Simulation summary

| formula | symmetry | system | theory | remark | result |
|---|---|---|---|---|---|
| α-alumina | - | Ga(Al)-Cu(i) pair, charge +3, spin 1, about C1 symmetry, nucleus: O with 4 Al at 1.91 to 2.12 Å and 1 Cu at 1.92 Å, 1.92 Å from the atom with the most spin, the lower in isotropic coupling's size of 2 such | r²SCAN on HSE06 geometries | in a test radical the isotropic part was over 25% off the all-electron value | ¹⁷O isotropic hyperfine coupling constant -21.6 MHz; anisotropic ¹⁷O hyperfine coupling constant b (A∥ = a + 2b) -14.7 MHz |
| monoclinic HfO2 | P21/c | Sn on Hf's site next to interstitial O, charge +1, spin 1/2, about C1 symmetry, nucleus: O with 3 Hf at 2.07 to 2.13 Å and 1 O at 2.18 Å, 2.18 Å from the atom with the most spin | HSE06 | - | ¹⁷O isotropic hyperfine coupling constant -35.3 MHz; anisotropic ¹⁷O hyperfine coupling constant b (A∥ = a + 2b) -35.5 MHz; quadrupolar coupling constant χ of oxygen-17 -2.23 MHz; η_EFG 0.48; atomic spin population (Voronoi partitioning) 0.208 electrons; s-orbital spin population in the atom's PAW sphere 0.006 electrons |